Simulation summary

According to LDA, CsRbPb2Cl6 (space group Pmn21) has a formation energy per atom of -1.68 eV atom⁻¹. At the MACE-MPA-0 (machine-learned potential) level, Ti2TaGe (space group Fm-3m) shows a formation energy per atom of -0.24 eV atom⁻¹.